DFT results

With harmonic transition-state theory on RPBE//rev-vdW-DF2, we obtain for the surface step SiH<sub>2</sub>Cl<sub>2</sub>* → SiHCl<sub>2</sub>* + H* on the Ni termination of δ-Ni<sub>2</sub>Si(100) (cell axes b < a < c) covered beforehand with 5.7 CO per nm² (1.05 nm² cell) (remark: the layer rearranges into a higher form than its reference, and a lower one may exist; an adsorbed state may be short-lived) a log10 of the forward rate constant in s⁻¹ at 200 °C of 12.7, a log10 of the forward rate constant in s⁻¹ at 300 °C of 12.8 and a log10 of the forward rate constant in s⁻¹ at 400 °C of 12.9.
With r2SCAN+rVV10//rev-vdW-DF2, we obtain for the reaction SiCl* + H* → HCl* + Si* on Si-terminated tetragonal WSi2(112) precovered with 14.5 O per nm² (1.24 nm² cell) (remark: the same calculation in rev-vdW-DF2 missed its lab check on clean surfaces' barriers; the surface itself rearranges; the layer rearranges into a higher form than its reference, and a lower one may exist; the layer rearranges into a lower form than its reference; the layer has a lower arrangement that the search missed; the barrier may be too high, as the path starts above the reactants' lowest state; may include a further rebuilding of the surface) an activation energy relative to the separately adsorbed reactants of 3.06 eV.
Calculations on a surface Si atom (bonded to 2 Si and 2 Ti, and to C of the adsorbate; level with the adsorbate-free surface's top heavy atom; one of 2 alike) beside reacted CF (split into C (on Si and Ti) and F (on Ti)) on pristine C54 TiSi<sub>2</sub>(001) (coverage 0.64 per nm²) with RPBE ΔSCF on r2SCAN+rVV10 geometries (remark: its lab check passed, but had no case like this; the thin slab distorts; the surface is metastable, as it has a lower form; other products may be lower) yield a Si 2p3/2 BE (vs. E<sub>F</sub>, one-point calibration to experiment) of 99.65 eV and a silicon 2p3/2 core-electron binding energy shift (ΔCEBE) from the same level in the substrate of 0.57 eV.
Calculations on an O atom (bonded to 3 Ga; 2.72 Å from the defect) at an O vacancy holding two H (charge 0; as two H on metals; the missing O was bonded to 3 Ga; nearest metals Ga at 1.9 Å, Ga at 2.1 Å, Ga at 2.6 Å, Ga at 3.0 Å and Ga at 3.4 Å) in amorphous Ga-Zn mixed oxide with a molar Ga-to-Zn ratio of 5:1 with LAK on r2SCAN geometries (remark: such values missed their lab check; a learned potential made the glass) yield a ¹⁷O quadrupolar coupling constant C_Q of 6.07 MHz.